crystal	theory	interface separation energy [J m⁻²]	smallest cross-interface atomic separation [angstrom]	dipole-induced potential shift at the interface [eV]
tetragonal SnO (001)/cubic AgCl (100) junction	r²SCAN+rVV10	0.722	2.75	-1.09
F-43m ZnSe(110) on R-3m RbTmO2(10-11)	r²SCAN+rVV10	0.745	1.88	3.09
pyrochlore Ca2Ta2O7 (100)/Ruddlesden-Popper Ca3Ti2O7 (100) junction	r²SCAN+rVV10	1.15	1.90	1.98
monoclinic HfSe3 (001)/orthorhombic Al4CO4 (110) junction	r²SCAN+rVV10	0.255	2.79	-0.650